DFT results

Ba₃Pb₃Sr₂Ta₄O₁₈ (P6̄)
functional: DFT-LDA
remark: doubtful: it includes the strain energy of another functional's geometry
energy of mixing from Ba3SrTa2O9 and Pb3SrTa2O9 in the P63/m structure: 5.212 meV/atom